Calculated properties

formula; symmetry; method; remark; energy of mixing from KH and CsH in the Fm-3m structure [meV/atom]
ordered Cs0.75K0.25H; Pm-3m, no. 221; LDA; doubtful: the cell and its end members may not have kept one structure; 29.08